HSE06 hybrid DFT predicts that BaMnFeF7 (#14) has an electronic permittivity of 2.51, a refractive index of 1.58, a birefringence of 0.021, a reflectance below the gap of 0.051 and an electronic polarisability of 11.0 Å³ per formula unit.
r2SCAN meta-GGA predicts that wurtzite MgTe has a mean electronic permittivity of 5.00, a mean static permittivity of 7.2, a mean polar phonon of 36 meV and a mean phonon of 20 meV. In experiments on it, the static permittivity is 6.1 (β, wurtzite).